Computed values

compound & space group & theory & remark & formation energy referenced to the Cmce phases of LaTeO and YTeO [meV per atom] \\
\hline
LaO$_{2}$Te$_{2}$Y & Aea2 & hybrid DFT (HSE06) & doubtful: it includes the strain energy of another functional's geometry & 12.99 \\